First-principles data

## Nb$_{3}$Ta$_{2}$ZrN$_{6}$ in C2/m, P = 12 GPa
DFT-PBEsol results
density of states within about 0.4 eV of the Fermi level: 0.388 states/eV per atom

## CoTiSi in Pnma, uniaxial [010] strain of +1.5%
DFT (LDA) results
density of states within about 0.4 eV of the Fermi level: 0.762 states/eV per atom
energy relative to the unstrained cell: 2.150 meV/atom
uniaxial stress, positive in tension: 3.177 GPa

## ScB$_{7}$N$_{8}$ in P$\bar{6}$m2
DFT (LDA) results
density of states within about 0.4 eV of the Fermi level: 0.093 states/eV per atom

## Nb$_{5}$HfCN$_{5}$ in P3m1, P = 8 GPa
DFT (LDA) results
density of states within about 0.4 eV of the Fermi level: 0.402 states/eV per atom

## orthorhombic perovskite calcium ruthenium trioxide
DFT-PBEsol results
density of states within about 0.4 eV of the Fermi level: 0.669 states/eV per atom
spin polarisation near the Fermi level: -13.23 %
largest spin moment on one atom: 0.632 μB

## FePO$_{4}$ (ferric phosphate) in Cmcm
DFT-PBE results
remark: doubtful: the average over energy may be far from the value at the Fermi level itself, and can even change the other way
density of states within about 0.4 eV of the Fermi level: 0.225 states/eV per atom
spin polarisation near the Fermi level: -16.04 %

## TiWHf$_{2}$O$_{8}$ in C2/m, -0.8% (010) biaxial strain
DFT (LDA) results
remark: doubtful
density of states within about 0.4 eV of the Fermi level: 0.539 states/eV per atom

## CrMo$_{2}$Ta$_{3}$N$_{6}$ in P3m1, +1% (0001) biaxial strain
DFT-r2SCAN results
density of states within about 0.4 eV of the Fermi level: 0.433 states/eV per atom

## Zr$_{2}$HfN$_{3}$ in P$\bar{3}$m1, +1% (0001) biaxial strain
DFT-PBE results
density of states within about 0.4 eV of the Fermi level: 0.333 states/eV per atom
energy relative to the unstrained cell: 2.932 meV/atom
mean in-plane stress, positive in tension: 4.175 GPa

## HgO$_{2}$ (mercury peroxide) in Pa$\bar{3}$
DFT-PBEsol results
density of states within about 0.4 eV of the Fermi level: 0.278 states/eV per atom

## Al$_{5}$Cu in Pmmn, P = 1.5 GPa
PBEsol+D3(BJ) results
density of states within about 0.4 eV of the Fermi level: 0.389 states/eV per atom

## Ni5Te8 in P-3m1
DFT-PBEsol results
density of states within about 0.4 eV of the Fermi level: 0.610 states/eV per atom